{"formula": "Si(100)-(2×1), with one H on each dimer atom", "case": "etch step (*Si)2(*SiH)SiF + HF(g) → (*Si)2SiF2 + *SiH2 (HF breaking the Si-Si dimer bond; biaxially strained by +2%), 1.23 nm² cell", "xc": "RPBE//r²SCAN+rVV10", "remark": "r2SCAN+rVV10 missed its lab check on barriers", "activation barrier (from the adsorbed state) [eV]": 1.48, "transition-state energy (relative to the separated reactants) [eV]": 1.38, "reverse barrier [eV]": 2.46}
{"formula": "alpha-cristobalite SiO₂ (101) surface, single silanol coverage 4.9 /nm²", "case": "reaction O-H* + SiH4 → O-SiH3* + H2 (first ligand exchange), 1.63 nm² surface cell", "xc": "HSE06-D3(BJ)//r²SCAN+rVV10", "remark": "r2SCAN+rVV10 missed its lab check on barriers", "activation barrier (from the adsorbed state) [eV]": 1.62, "transition-state energy (relative to the separated reactants) [eV]": 1.35, "reverse barrier (from the adsorbed products) [eV]": 2.28, "overall barrier (largest rise from any state to a later one, desorption included) [eV]": 1.62}